First-principles data

[HSE06 with r2SCAN's spin-orbit shift] WTeS/Mo0.75W0.25Te2 bilayer: computed energy gap of the bottom layer = 1.33 eV, computed energy gap of the top layer = 1.65 eV
[r2SCAN+rVV10 with HSE06 band edges] R-3m B6O(0001)/Fd-3m Si(100) interface, lattice match 2: Ev(film) - Ev(substrate) = -1.88 eV, Ec(film) - Ec(substrate) = -0.187 eV
[r2SCAN+rVV10 with HSE06 band edges] Pbam Bi2Al4O9(001)/Fd-3m Si(110) interface, lattice match 3: Ev(film) - Ev(substrate) = -2.10 eV, Ec(film) - Ec(substrate) = 0.642 eV
[HSE06 + SOC] InP/In0.5Ga0.5As heterostructure, strained to In0.5Ga0.5As (001): Ec(second layer) - Ec(first layer) = -0.289 eV, Ev(first layer) - Ev(second layer) = -0.424 eV, computed energy gap of the first layer = 1.39 eV, computed energy gap of the second layer = 0.681 eV